Within rev-vdW-DF2, *H₂O + *F → *HF + *OH on Ir(211) (remark: not checked against measurements) is found to have a ΔrE for separately adsorbed species of 0.12 eV.

Within r2SCAN molecular dynamics, a recoiling O atom in SiO2 (α-quartz structure, bonded to 2 Si, 180-atom cell at 0 K, kicked along [1 -0.75 -0.25 0.2], 66° from pointing at a bonded neighbour, on a line that passes 1.4 Å from the O atom 3.0 Å ahead) (remark: may be off, as a trajectory didn't conserve energy well) is found to have a maximum kinetic energy of any atom other than the PKA at a recoil energy of 15.7 eV of 0.8 eV and a maximum kinetic energy of any atom other than the PKA at a recoil energy of 17.2 eV of 1.1 eV.

Within transition-state theory on r2SCAN+rVV10 (no better than guessing on published processes), the initial uptake of methoxo(methyl)bis(methylcyclopentadienyl)hafnium with no inhibitor on bare Mo(110) vs. a-SiO₂ (4.1 OH/nm²) (precursor pressure of 10 Pa) (remark: this method missed its lab check on sticking probabilities; first steps on ideal surfaces, not a film's selectivity; one patch of a glass that a learned potential made; the reference surface relaxed to a lower form; the slab has a lower form; this approach missed its lab check on selectivity; uptake on Mo(110) may be too high) is found to have a log10 of the Mo(110)/SiO₂ uptake rate ratio at 150 °C of 0.1, a log10 of the Mo(110)/SiO₂ uptake rate ratio at 250 °C of 0.8 and a log10 of the Mo(110)/SiO₂ uptake rate ratio at 350 °C of 1.8.

A Zn atom (neighbours O at 1.93, 1.99, 2.02 and 2.03 Å; nearest metal Zn at 3.03 Å; 2.16 Å from the defect) at an O vacancy (charge +2; the missing O was bonded to 2 Ga and 2 Zn; nearest metals Ga at 2.1 Å, Zn at 2.2 Å, Zn at 2.3 Å, Ga at 2.3 Å and In at 3.4 Å) in a-InGaZnO₄ (cooling rate 3 K/ps) was studied in DFT-r2SCAN (remark: such values missed their lab check; a learned potential made the glass), where its QCC C_Q for Zn-67 equals 23.6 MHz and its EFG asymmetry parameter η equals 0.33.

Within r2SCAN+rVV10, the reaction O(surface) + F2(g) → 2 F(surface) + 1/2 O2(g) on originally adsorbate-free amorphous HfO₂ following oxygen-to-fluorine exchange (5.0 O removed per nm², 2 F added per O removed) (in-plane supercell area: 1.20 nm2) (remark: not checked against measurements; a rebuilt layer, which a real surface needn't reach; one patch of a glass that a learned potential made) is found to have a mean ΔE_rxn from zero up to this coverage of -5.31 eV.

The fluorine–boron complex (F_C–B_Si) in 4H-SiC (energetically preferred configuration in each charge state) was studied in DFT-r2SCAN (remark: not checked against measurements), where its relaxation volume in charge state 0 equals -1.1 Å³, its dE_f/dε for biaxial strain in the (001) plane, tension positive, q = 0 equals 119 meV/%, its dE_f/dε for uniaxial stress ∥ [100] (ε > 0 in tension, q = 0, min. over orientations) equals -30 meV/% and its maximum ∂E_form/∂ε over orientations, uniaxial tension along [100] with lateral relaxation, charge state 0 equals 203 meV/%.

Intact adsorbed TiI4 on amorphous Al₂O₃ with 7.2 OH groups/nm² (adsorbate coverage of 0.90 per nm²) was studied in r2SCAN on r2SCAN+rVV10 geometries (remark: one small patch, and a learned potential made the glass; the surface is metastable, as it has a lower form; partly dissociated, with a bond stretched by over 18%; a bond of the surface opens), where its change in vacuum level on adsorption (after minus before) equals 1.26 eV.

*CH₃C(N)CHO + *O → *CH₃C(N)CO + *OH on Cu(111) was studied in rev-vdW-DF2 (remark: this method missed its lab check), where its ΔE‡ from the separately adsorbed reactants equals 1.16 eV.

Within RPBE//r2SCAN+rVV10, the reaction Cu(acac)2 → Cu(acac)* + acac* (dissociative adsorption) on clean molybdenum (110) surface (1.12 nm² simulation cell) (remark: not checked against measurements) is found to have a ΔE_rxn from the separated reactants to the product of -1.88 eV.

Within r2SCAN+rVV10, rhenium cluster (n = 5) on a monolayer WSe₂ support (energetically best arrangement flat on the substrate) is found to have a d_min(Re-Re) in the cluster of 2.21 Å, a shortest bond length to surface Se of 2.41 Å, a Σq_Bader over the cluster atoms of 0.63 e, a sum of the Hirshfeld spin moments of the cluster atoms of 1.1 Bohr magnetons and a metal–support adhesion energy of the whole cluster, with the free cluster held in its adsorbed shape (positive if bound) of 3.63 eV.

Within HSE06//r2SCAN+rVV10, the reaction Cl(surface) + 1/2 F2(g) → F(surface) + 1/2 Cl2(g) on Si₀.₅Ge₀.₅(100)-(2×1), one Cl per dimer atom, with 6.5 Cl per nm² then replaced by F (in-plane supercell area: 1.23 nm2) (remark: r2SCAN+rVV10 missed its lab check on metals; a rebuilt layer, which a real surface needn't reach; one random arrangement of the alloy) is found to have a mean ΔE_rxn from zero up to this coverage of -2.03 eV.

an N(Si)2 dangling-bond defect near the interfaces of Si₃N₄ with the polar faces of Al₀.₂₅Ga₀.₇₅N (3.3 Å into the amorphous Si3N4 from interface 2, the N face, (000-1), of Al0.25Ga0.75N against Si3N4, total charge 0, reaction: N• + H2 → N-H + H) was studied in RPBE + transition-state theory with a kT/h prefactor (remark: one path at one site in one model; the released atom ends up bonded, not free; more than one step, with one saddle converged; the reactants have a lower arrangement; not checked against measurements), where its log10 kf (kf in s⁻¹, ZPE-corrected) at 125 °C equals 10.5 and its log10 kf (kf in s⁻¹, ZPE-corrected) at 400 °C equals 11.7.

F⁻-induced Si–Si bond scission in the silicon model cluster SiH₂(OH)–Si(OH)₃ in water (3 added explicit waters, c(etchant) = 1 mol/L, along the associative path) was studied in B3LYP-D4/C-PCM (remark: this method missed its lab check), where its increase in Gibbs energy at 25 °C across the pair of points setting the barrier in ωB97M-V equals 81.8 kJ/mol.

The reaction O-H* + MoO2Cl2 → O-MoOCl2(OH)* at a full inhibitor layer of bis(dimethylamino)dimethylsilane (bound by SiMe2(NMe2)2 + H* → SiC4H12N* + C2H7N; 3.1 per nm²), less one molecule per cell, on amorphous Ta₂O₅ with 4.7 OH/nm² (1.27 nm² periodic slab model) was studied in optB88-vdW//r2SCAN+rVV10 (remark: not checked against measurements; one patch of a glass that a learned potential made; other bonds change too; the slab has a lower form), where its apparent barrier (transition state vs. separated reactants) equals 0.00 eV, its ΔE‡ (from the adsorbed state) equals 0.58 eV, its transition-state energy difference between the inhibited and uninhibited surfaces (inhibited − uninhibited, each at its best site) equals 1.54 eV and its reaction energy from the separated reactants to the adsorbed products equals -0.85 eV.

The reaction Si-O + H2O → Si-OH + H-O of one molecule with one Si-O bond in a-SiOₓ (x = 1.75, Si₄₀O₇₀ model) (at a typical Si–O–Si linkage of 139°, breaking bond 1.63 Å, target Si bonded to 4 O, leaving O to 2 Si) was studied in transition-state theory on r2SCAN+rVV10 (remark: not checked against measurements; the glass is a bond-switching model; the highest of 2 saddles; rough, as the saddle's unstable mode wasn't resolved; a higher saddle may lie on the way; no tunnelling or back reaction), where its log10 of the pre-exponential factor in s⁻¹ at 25 °C, including the zero-point contribution equals 11.5, its log10 of the rate constant in s⁻¹ from the pre-reaction complex at 400 °C equals -4.3, its log10 of the reaction rate per bond in s⁻¹ at 400 °C, in equilibrium with the gas at 1 bar equals -6.9, its log10 of the pre-exponential factor in s⁻¹ at 400 °C, including the zero-point contribution equals 11.3, its log10 of the rate constant in s⁻¹ from the pre-reaction complex at 900 °C equals 2.3 and its log10 of the reaction rate per bond in s⁻¹ at 900 °C, in equilibrium with the gas at 1 bar equals -1.8.

The removal of one surface atom as NH3(g) on AlN(10-10), with one F on each top Al and one H on each top N, after adsorbing 4.3 HF per nm² (in-plane supercell area: 0.93 nm2) was studied in HSE06//r2SCAN+rVV10 (remark: not checked against measurements; a rebuilt layer, which a real surface needn't reach; an upper bound), where its minimum removal energy over the sites sampled, any ligands coming from the surface equals 1.51 eV.

CH₃NHCH adsorbed on the W (110) facet was studied in rev-vdW-DF2, where its Bader charge on the adsorbate (net) equals -0.71 e, its work-function difference between the surface with and without the adsorbate, one adsorbate per 1.14 nm² equals -0.75 eV and its highest harmonic vibrational frequency of the adsorbate equals 3355 1/cm.

Within DFT-PBEsol, Ge-doped monoclinic ZrO₂ (P21/c) with 6.25% of cation sites substituted (lattice-matched to the polar phase's (001) plane under 0% biaxial strain, own minimum-energy orientation, cation disorder from a single Zr₃₀Ge₂O₆₄ SQS) (remark: not checked against measurements) is found to have an energy referenced to the polar Pca21 film of -30.6 meV per formula unit.

gaseous SeCl(NHMe)⁻ (doublet, in loosely held pieces, anion of: chloro(methylamido)selenium) was studied in ωB97X-D3(BJ), where its R_Se–Cl equals 4.589 Å and its R_Se–N equals 1.764 Å.

Within ωB97M-V//PBE0-D3(BJ), gaseous Rh(Me-amd)(CO)2 (Me-amd: N,N'-dimethylacetamidinato) is found to have a ground-state 2S+1 of 1.

gaseous Al(thd)3 (thd: 2,2,6,6-tetramethyl-3,5-heptanedionato) was studied in PBE0-D3(BJ), where its permanent dipole moment equals 0.75 D, its energy of the highest-lying occupied molecular orbital equals -6.43 eV, its computed frontier orbital energy gap equals 5.25 eV, its zero-point vibrational energy equals 2233.5 kJ/mol, its standard molar entropy S°_m(298 K) equals 1080 J/(mol K) and its harmonic frequency of the strongest IR band equals 1576 1/cm.

Within ωB97M-V//ωB97X-D3(BJ), the gas-phase dissociative ionization e⁻ + ZrF(NMe2)2 → ZrF(NMe2) + NMe2⁺ + 2 e⁻ (remark: not checked against measurements; a ground state's spin is unsure; the ion is taken intact, though it has a lower isomer) is found to have a thermochemical onset at 0 K of 12.89 eV.

the product complex for the gas-phase silylation reaction AlH(CH₃)₂ + Si₂Cl₆ → Al(SiCl₃)(CH₃)₂ + SiHCl₃ (singlet state) was studied in ωB97X-D3(BJ), where its Al–H distance (bond broken in the reaction) equals 3.24 Å, its Mayer bond order of the Al–H bond broken in the reaction equals 0.00, its scissile Si–Si bond distance equals 3.92 Å, its Mayer bond index of the scissile Si–Si bond equals 0.00, its r(Al–Si) for the bond made in the reaction equals 2.45 Å and its bond order (Mayer) of the Al–Si bond formed on going from reactants to products equals 0.78.

the gas-phase dissociative electron attachment e⁻ + Nb(NtBu)(OH)2 → Nb(NtBu)(OH)⁻ + OH was studied in ωB97M-V//ωB97X-D3(BJ) (remark: not checked against measurements; a ground state's spin is unsure), where its thermochemical onset at 0 K equals 4.51 eV.